Simulation summary

1. ordered Cd0.5Zn0.5O in #156, neutral missing O atom (v(O)) (site 4 of 6), cell size N_atoms = 36: r²SCAN mean radial displacement of the defect's first coordination shell (positive outward) -0.106 Å, maximum host-atom displacement Δr_max 0.357 Å
2. MgPt6Bi in #123, neutral missing Pt atom (v(Pt)) (next to 4 Mg and 8 Pt), cell size N_atoms = 32: r²SCAN mean radial displacement of the defect's first coordination shell (positive outward) -0.049 Å, maximum host-atom displacement Δr_max 0.101 Å